GGA-PBEsol predicts that neutral Zn on the Se site (Zn_Se) (site 5 of 6) in Cd5ZnSe6 [No. 156] (36-atom host supercell) (remark: doubtful: the moment doesn't fit the electron count, so bands are partly filled on this k-mesh) has a total magnetic moment per cell of 1 μB and a largest single-site spin moment (m_max) of 0.099 μB.
r²SCAN+rVV10 gives a (010)-oriented surface of sodium nickelate (NaNiO2) [No. 59] (thickness t = 6.8 Å) a largest single-site spin moment (m_max) of 0.879 μB.
r²SCAN+D3(BJ)-ATM gives the (11-20) surface of RbK5P2 [P3m1] (8.5 Å film) an ionization potential (IP) of 2.11 eV.
PET-MAD-S 1.6+D3(BJ) (machine-learned potential) predicts that AlAsSiS [No. 156] has a lowest optical-branch frequency at the BZ center (negative for an imaginary mode) of 89.54 cm-1.
HSE gives L21 ZrPd2Sn a volume per atom of 17.8 Å³/atom.
optB88-vdW predicts that an atomically thin sheet of Sr2TeBr2 [No. 166] (3-layer slab) has a cleavage energy Ecl of 0.22 J m-2.
MS-B86bl predicts that the (11-20) surface of BaCu2Se2 [P-3m1] (4.2 Å film) has an ionization potential (IP) of 3.14 eV.
HSE predicts that WTaMoRu5 [No. 8] has a computed electronic band gap of 0.00 eV.